Calculated properties

Calculations on V_Zn (q = 0) (site 4 of 6) in Zn6S5Se (space group P3m1) (36-atom cell) with PBE yield a mean outward shift of the defect site's first shell of neighbours of -0.010 Å and a largest shift of a host atom of 0.093 Å.

With r²SCAN, we obtain for V_Si (q = 0) in B27 TiSi (32-atom cell) a mean outward shift of the defect site's first shell of neighbours of -0.016 Å and a largest shift of a host atom of 0.122 Å.

Calculations on V_Mo (q = 0) (site 4 of 4) in Mo4SSe7 (space group P3m1) (36-atom cell) with r²SCAN+D3(BJ) yield a mean outward shift of the defect site's first shell of neighbours of 0.000 Å and a largest shift of a host atom of 0.022 Å.

With PBEsol, we obtain for a neutral Li-on-Co antisite in LiAlCo4Se8 (space group F-43m) (28-atom cell) a mean outward shift of the defect site's first shell of neighbours of 0.174 Å and a largest shift of a host atom of 0.337 Å.

With PBEsol, we obtain for V_Cu (q = 0) in CuAl7 (space group Pmmm) (32-atom cell) a mean outward shift of the defect site's first shell of neighbours of -0.009 Å and a largest shift of a host atom of 0.033 Å.

With PBEsol, we obtain for V_Nb (q = 0) in NbW3 (space group P4/mmm) (32-atom cell) a mean outward shift of the defect site's first shell of neighbours of -0.045 Å and a largest shift of a host atom of 0.045 Å.

Calculations on V_Mg (q = 0) (site 2 of 2) in Mg2CdZnO4 (space group Pm) (under +0.8% of biaxial strain in the (001) plane (on the ordered crystal's own axes), 32-atom cell) with PBEsol yield a mean outward shift of the defect site's first shell of neighbours of 0.449 Å and a largest shift of a host atom of 0.826 Å.

Calculations on Co_Al (q = 0) in Co2FeAl (space group Fm-3m) (32-atom cell) with PBEsol yield a mean outward shift of the defect site's first shell of neighbours of -0.019 Å and a largest shift of a host atom of 0.021 Å.